Relaxed structures from a DFT study of a free-standing (112) film of 3 cation layers cut from tetragonal (P42/nmc) HfO2; indexed on a 3.6 × 3.6 × 5.2 Å cell, bare

They can include metastable forms, forms that only their symmetry keeps from distorting, and reference structures, such as a clean host or a free molecule. Many lattices were held, and may come from another functional. Learned potentials proposed many of the starting structures, and made any amorphous part.

A film (6 Hf and 12 O atoms), relaxed in r2SCAN+rVV10:
18
Lattice="5.0421 0 0 0 7.2123 0 0 0 18.8" pbc="T T F"
O 3.487 5.292 7.004
O 3.485 1.684 7.056
O 0.74 3.467 7.601
Hf 2.698 3.499 7.624
O 0.734 7.116 7.581
Hf 2.691 7.084 7.637
Hf 0.021 1.682 8.77
Hf 5.02 5.291 8.773
O 2.007 5.306 9.067
O 2.005 1.666 9.177
O 3.905 3.517 9.16
O 3.922 7.063 9.163
O 4.752 1.688 10.726
O 0.115 5.284 10.77
Hf 2.822 1.683 11.052
Hf 2.028 5.292 11.11
O 2.386 3.467 11.79
O 2.389 7.113 11.796
